Computed values

Calculations on the point defect Siᵢ in orthorhombic Ru₂Si (space group Pnma) with RPBE + dilute-defect thermodynamics (remark: not checked against measurements; a host atom left its site as it relaxed; may depend on the cell's size) yield an E_f,eff (low T, stoichiometric composition) of 2.91 eV.